DFT results

We ran scalar-relativistic r²SCAN on an isolated neutral Rb–Cd atom pair (lowest state found, positive when the dipole vector (− to +) points toward Cd) and found that its electric dipole moment μ(r = 1.3 Å) is -6.21 D, its electric dipole moment μ(r = 1.4 Å) is -6.60 D, its electric dipole moment μ(r = 1.5 Å) is -6.89 D, its electric dipole moment μ(r = 1.6 Å) is -7.11 D, its electric dipole moment μ(r = 1.8 Å) is -7.36 D and its electric dipole moment μ(r = 2 Å) is -7.48 D.
We ran ωB97M-V without VV10//ωB97X-D3(BJ) on gaseous NEtMe2 (name: ethyldimethylamine) and found that its permanent dipole moment is 0.55 D and its α_iso (static, electronic) is 9.51 Å3.
We ran PBE0-D3(BJ) on gaseous Co(hfac)3 (hfac: hexafluoroacetylacetonato) and found that its permanent dipole moment is 0.02 D, its E_HOMO is -8.31 eV, its calculated ΔE_HOMO-LUMO is 5.01 eV, its zero-point vibrational energy is 542.5 kJ/mol, its S°(298 K) is 911 J/(mol K) and its harmonic wavenumber of the most intense infrared absorption is 1246 cm-1.
When gaseous PF5 (name: phosphorus pentafluoride) is calculated with ωB97M-V without VV10//ωB97X-D3(BJ), the permanent dipole moment is 0.00 D and the α_iso (static, electronic) is 3.94 Å3.
We ran PBE0-D3(BJ) on gaseous Sb(SiMe3)Cl2 and found that its permanent dipole moment is 3.75 D, its E_HOMO is -6.71 eV, its calculated ΔE_HOMO-LUMO is 5.00 eV, its zero-point vibrational energy is 298.8 kJ/mol, its S°(298 K) is 472 J/(mol K) and its harmonic wavenumber of the most intense infrared absorption is 862 cm-1.
We ran scalar-relativistic r²SCAN on an isolated neutral Y–Te atom pair (lowest state found, positive when the dipole vector (− to +) points toward Te) and found that its electric dipole moment μ(r = 2.4 Å) is -5.79 D.
When an isolated neutral Ti–Rh atom pair (lowest state found, positive when the dipole vector (− to +) points toward Rh) is calculated with scalar-relativistic r²SCAN, the electric dipole moment μ(r = 0.25 Å) is 0.98 D, the electric dipole moment μ(r = 0.3 Å) is 0.62 D, the electric dipole moment μ(r = 0.35 Å) is -0.63 D, the electric dipole moment μ(r = 0.4 Å) is -2.65 D, the electric dipole moment μ(r = 0.45 Å) is -4.38 D and the electric dipole moment μ(r = 0.5 Å) is -3.26 D.
We ran ωB97X-D3(BJ) on gaseous CoHCpCl(CO) (remark: a species has a lower, rearranged form) and found that its total dipole moment is 5.25 D.
When gaseous Mg(OAc)2 is calculated with PBE0-D3(BJ), the permanent dipole moment is 0.04 D, the E_HOMO is -8.55 eV, the calculated ΔE_HOMO-LUMO is 8.18 eV, the zero-point vibrational energy is 271.6 kJ/mol, the S°(298 K) is 412 J/(mol K) and the harmonic wavenumber of the most intense infrared absorption is 1588 cm-1.
When gaseous In(acnac) (acnac: 4-methylamino-3-penten-2-onato) is calculated with PBE0-D3(BJ), the permanent dipole moment is 2.89 D, the E_HOMO is -6.06 eV, the calculated ΔE_HOMO-LUMO is 5.05 eV, the zero-point vibrational energy is 400.2 kJ/mol, the S°(298 K) is 434 J/(mol K) and the harmonic wavenumber of the most intense infrared absorption is 1576 cm-1.
We ran scalar-relativistic r²SCAN on an isolated neutral N–Hg atom pair (lowest state found, positive when the dipole vector (− to +) points toward Hg) and found that its electric dipole moment μ(r = 1.8 Å) is 0.51 D, its electric dipole moment μ(r = 2 Å) is 0.64 D, its electric dipole moment μ(r = 2.2 Å) is 0.65 D and its electric dipole moment μ(r = 2.4 Å) is 0.55 D.
We ran PBE0-D3(BJ) on gaseous VFCl3 and found that its permanent dipole moment is 0.35 D, its E_HOMO is -8.22 eV, its calculated ΔE_HOMO-LUMO is 3.45 eV, its zero-point vibrational energy is 17.0 kJ/mol, its S°(298 K) is 367 J/(mol K) and its harmonic wavenumber of the most intense infrared absorption is 781 cm-1.
We ran scalar-relativistic r²SCAN on an isolated neutral Br–Xe atom pair (lowest state found, positive when the dipole vector (− to +) points toward Xe) and found that its electric dipole moment μ(r = 1.3 Å) is 0.41 D, its electric dipole moment μ(r = 1.4 Å) is 0.55 D, its electric dipole moment μ(r = 1.5 Å) is 0.77 D, its electric dipole moment μ(r = 1.6 Å) is 1.00 D, its electric dipole moment μ(r = 1.8 Å) is -0.03 D and its electric dipole moment μ(r = 2 Å) is 0.77 D.
When gaseous Mg(EtCp) (name: (ethylcyclopentadienyl)magnesium) is calculated with ωB97M-V without VV10//ωB97X-D3(BJ), the permanent dipole moment is 0.56 D.
When an isolated neutral N–Co atom pair (lowest state found, positive when the dipole vector (− to +) points toward Co) is calculated with scalar-relativistic r²SCAN, the electric dipole moment μ(r = 0.125 Å) is -1.62 D, the electric dipole moment μ(r = 0.15 Å) is -1.02 D, the electric dipole moment μ(r = 0.2 Å) is -0.27 D, the electric dipole moment μ(r = 0.25 Å) is -0.32 D, the electric dipole moment μ(r = 0.3 Å) is -0.71 D and the electric dipole moment μ(r = 0.35 Å) is -1.24 D.
We ran scalar-relativistic r²SCAN on an isolated neutral He–N atom pair (lowest state found, positive when the dipole vector (− to +) points toward N) and found that its electric dipole moment μ(r = 0.25 Å) is -1.43 D, its electric dipole moment μ(r = 0.3 Å) is -1.68 D, its electric dipole moment μ(r = 0.35 Å) is -1.89 D, its electric dipole moment μ(r = 0.4 Å) is -2.08 D, its electric dipole moment μ(r = 0.45 Å) is -2.23 D and its electric dipole moment μ(r = 0.5 Å) is -2.36 D.
When an isolated neutral B–Co atom pair (lowest state found, positive when the dipole vector (− to +) points toward Co) is calculated with scalar-relativistic r²SCAN, the electric dipole moment μ(r = 1.4 Å) is 1.24 D.
We ran ωB97M-V without VV10//ωB97X-D3(BJ) on gaseous VCl3(SH) (name: trichloro(sulfanyl)vanadium) and found that its permanent dipole moment is 1.41 D.
We ran scalar-relativistic r²SCAN on an isolated neutral He–Ni atom pair (lowest state found, positive when the dipole vector (− to +) points toward Ni) and found that its electric dipole moment μ(r = 2 Å) is -1.29 D, its electric dipole moment μ(r = 2.2 Å) is -0.99 D, its electric dipole moment μ(r = 2.4 Å) is -0.73 D, its electric dipole moment μ(r = 2.6 Å) is -0.52 D and its electric dipole moment μ(r = 2.8 Å) is -0.36 D.
When an isolated neutral He–Sn atom pair (lowest state found, positive when the dipole vector (− to +) points toward Sn) is calculated with scalar-relativistic r²SCAN, the electric dipole moment μ(r = 1.4 Å) is -1.69 D, the electric dipole moment μ(r = 1.5 Å) is -1.51 D, the electric dipole moment μ(r = 1.6 Å) is -1.34 D, the electric dipole moment μ(r = 1.8 Å) is -1.03 D, the electric dipole moment μ(r = 2 Å) is -0.76 D and the electric dipole moment μ(r = 2.2 Å) is -0.54 D.
When gaseous BH2(OH) is calculated with PBE0-D3(BJ), the permanent dipole moment is 1.53 D, the E_HOMO is -8.88 eV, the calculated ΔE_HOMO-LUMO is 8.33 eV, the zero-point vibrational energy is 93.1 kJ/mol, the S°(298 K) is 230 J/(mol K) and the harmonic wavenumber of the most intense infrared absorption is 2657 cm-1.
When gaseous CH3N(CH3)CH2C(CH3)O is calculated with PBE0-D3(BJ), the total dipole moment is 3.06 D, the E_HOMO is -6.61 eV, the calculated E_LUMO − E_HOMO is 6.08 eV, the ZPE is 414.5 kJ/mol and the S°(298 K) is 380 J/(mol K).
We ran ωB97M-V without VV10//ωB97X-D3(BJ) on gaseous TaOCl3 (name: trichlorooxotantalum) and found that its permanent dipole moment is 1.61 D.
When an isolated neutral Ge–Bi atom pair (lowest state found, positive when the dipole vector (− to +) points toward Bi) is calculated with scalar-relativistic r²SCAN, the electric dipole moment μ(r = 1.4 Å) is 0.46 D, the electric dipole moment μ(r = 1.5 Å) is 0.44 D, the electric dipole moment μ(r = 1.6 Å) is 0.41 D, the electric dipole moment μ(r = 1.8 Å) is 0.36 D, the electric dipole moment μ(r = 2 Å) is 0.30 D and the electric dipole moment μ(r = 2.2 Å) is 0.20 D.
We ran scalar-relativistic r²SCAN on an isolated neutral Y–Ru atom pair (lowest state found, positive when the dipole vector (− to +) points toward Ru) and found that its electric dipole moment μ(r = 1.3 Å) is -3.72 D, its electric dipole moment μ(r = 1.4 Å) is -3.58 D, its electric dipole moment μ(r = 1.5 Å) is -3.22 D, its electric dipole moment μ(r = 1.6 Å) is -2.80 D, its electric dipole moment μ(r = 1.8 Å) is -2.20 D and its electric dipole moment μ(r = 2 Å) is -2.32 D.
We ran ωB97M-V without VV10//ωB97X-D3(BJ) on gaseous ICl3 (name: iodine trichloride) and found that its permanent dipole moment is 0.31 D.
When an isolated pair of neutral Mo and Cs atoms (lowest electronic state found, positive if the Cs end is positive) is calculated with scalar-relativistic r²SCAN, the electric dipole moment μ(r = 1.4 Å) is 0.06 D, the electric dipole moment μ(r = 1.5 Å) is 0.14 D, the electric dipole moment μ(r = 1.6 Å) is 0.34 D, the electric dipole moment μ(r = 1.8 Å) is 0.61 D, the electric dipole moment μ(r = 2 Å) is 1.64 D and the electric dipole moment μ(r = 2.2 Å) is 6.09 D.
When an isolated pair of neutral Ne and Pd atoms (lowest electronic state found, positive if the Pd end is positive) is calculated with scalar-relativistic r²SCAN, the electric dipole moment μ(r = 0.2 Å) is -1.62 D, the electric dipole moment μ(r = 0.25 Å) is -3.09 D, the electric dipole moment μ(r = 0.3 Å) is -2.99 D, the electric dipole moment μ(r = 0.35 Å) is -2.68 D, the electric dipole moment μ(r = 0.4 Å) is -2.75 D and the electric dipole moment μ(r = 0.45 Å) is -0.17 D.
When gaseous PtH2(CH2CHCH2)2 is calculated with ωB97X-D3(BJ), the total dipole moment is 2.31 D.
We ran PBE0-D3(BJ) on gaseous Zr(CH2tBu)(NMe2)3 and found that its permanent dipole moment is 1.76 D, its E_HOMO is -5.92 eV, its calculated ΔE_HOMO-LUMO is 5.58 eV, its zero-point vibrational energy is 1027.8 kJ/mol, its S°(298 K) is 666 J/(mol K) and its harmonic wavenumber of the most intense infrared absorption is 2968 cm-1.
When an isolated neutral Mo–Ru atom pair (lowest state found, positive when the dipole vector (− to +) points toward Ru) is calculated with scalar-relativistic r²SCAN, the electric dipole moment μ(r = 0.7 Å) is 0.00 D, the electric dipole moment μ(r = 0.8 Å) is -1.65 D, the electric dipole moment μ(r = 0.9 Å) is -1.70 D, the electric dipole moment μ(r = 1 Å) is -1.67 D, the electric dipole moment μ(r = 1.1 Å) is -1.39 D and the electric dipole moment μ(r = 1.2 Å) is -0.81 D.
When an isolated pair of neutral Al and Ag atoms (lowest electronic state found, positive if the Ag end is positive) is calculated with scalar-relativistic r²SCAN, the electric dipole moment μ(r = 0.5 Å) is 1.56 D, the electric dipole moment μ(r = 0.6 Å) is 2.63 D, the electric dipole moment μ(r = 0.7 Å) is 2.80 D, the electric dipole moment μ(r = 0.8 Å) is 2.58 D, the electric dipole moment μ(r = 0.9 Å) is -0.49 D and the electric dipole moment μ(r = 1 Å) is 1.86 D.